First-principles data

Task: estimate the HSE result for potassium silver carbonate [Ibca].
Answer: calculated least direct gap 3.81 eV and calculated band gap with spin-orbit coupling 3.78 eV

Task: estimate the r²SCAN result for Ta3Cr [P4/mmm].
Answer: sizes of spin moments (with spin-orbit coupling, Cr) 0.75 μB

Task: estimate the r²SCAN result for Zn11Nd3 [Immm] (remark: metallic, and in good metals electrons carry most of the heat).
Answer: bulk over shear modulus 2.02, longitudinal sound speed 4.18 km/s, transverse sound speed 2.28 km/s, mean sound speed 2.54 km/s, Debye temperature 287 K and minimum lattice thermal conductivity 0.70 W/(m K)

Task: estimate the r2SCAN+rVV10 result for UCl3·6H2O [P2/c].
Answer: formation energy -1.32 eV per atom